Simulation summary

## SnMgO2, sheet
PBEsol results
calculated bandgap energy: 2.49 eV

## P2PbSi (P3m1, No. 156)
LDA (VWN) results
remark: doubtful: the gap is so narrow that the bands may be crossed or inverted
calculated bandgap energy: 0.03 eV